Simulation summary

the gas-phase dissociative ionization e⁻ + SbH2(NHtBu) → SbH2 + NHtBu⁺ (rearranged) + 2 e⁻ by r²SCAN-D4//ωB97X-D3(BJ) (remark: not checked against measurements) -> thermodynamic threshold energy at 0 K 7.14 eV
gas-phase dissociative ionization e⁻ + Te(NH2)(NEt2) → Te(NEt2)⁺ + NH2 + 2 e⁻ by CCSD(T)//ωB97X-D3(BJ) (remark: not checked against measurements; a ground state's spin is unsure) -> thermodynamic threshold energy at 0 K 9.40 eV
ionizing collision of an electron with a free YCl2(NiPr2) molecule producing YCl(NiPr2) + Cl⁺ + 2e by PBE0-D3(BJ)//ωB97X-D3(BJ) (remark: not checked against measurements) -> thermodynamic threshold energy at 0 K 18.37 eV
gas-phase dissociative ionization e⁻ + Zr(OMe)4(OMe2) → Zr(OMe)4⁺ + Me2O + 2 e⁻ by r²SCAN-D4//ωB97X-D3(BJ) (remark: not checked against measurements) -> thermodynamic threshold energy at 0 K 9.11 eV
gas-phase ion-pair formation e⁻ + RhCp(CO)(thf) → RhCp(CO)⁻ + THF⁺ + e⁻, thf: tetrahydrofuran by PBE0-D3(BJ)//ωB97X-D3(BJ) (remark: not checked against measurements) -> thermodynamic threshold energy at 0 K 8.50 eV
gas-phase dissociative electron attachment e⁻ + LaCl2(OSiMe3) → LaCl(OSiMe3) + Cl⁻ by B2GP-PLYP-D3(BJ)//ωB97X-D3(BJ) (remark: not checked against measurements) -> thermodynamic threshold energy at 0 K 1.71 eV
gas-phase dissociative ionization e⁻ + AuMe3(PMe3) → AuMe3⁺ + PMe3 + 2 e⁻ by CCSD(T)//ωB97X-D3(BJ) (remark: not checked against measurements) -> thermodynamic threshold energy at 0 K 9.99 eV
gas-phase dissociative ionization e⁻ + InMe2(iPr-amd) → InMe2 + iPr-amd⁺ (rearranged) + 2 e⁻, iPr-amd: N,N'-diisopropylacetamidinato by ωB97M-V//ωB97X-D3(BJ) (remark: not checked against measurements) -> thermodynamic threshold energy at 0 K 9.28 eV